We ran r2SCAN+rVV10 on Li3Pm2YTe6 [C2/m] and found that its a-axis electron effective mass is 0.37 mₑ, its conduction-band effective mass along b is 0.37 mₑ and its effective electron mass along c* is 0.46 mₑ.

When CsCl-type InLa [Pm$\bar{3}$m] is calculated with r2SCAN, the real part of the relative permittivity at 633 nm is -1.9 and the imaginary part of the relative permittivity at 633 nm is 21.

When NiCo3Te8 [R-3m] is calculated with r2SCAN+rVV10, the Bader partial charge averaged over Ni sites is 0.04 e, the Bader partial charge averaged over Co sites is 0.10 e and the Bader partial charge averaged over Te sites is -0.04 e.

We ran r2SCAN on Ca$_2$PdPt [Fm$\bar{3}$m] and found that its Ca-3d N(E$_F$) per eV per Ca atom is 0.15, its Pd-4d N(E$_F$) per eV per Pd atom is 0.076 and its Pt-5d N(E$_F$) per eV per Pt atom is 0.13.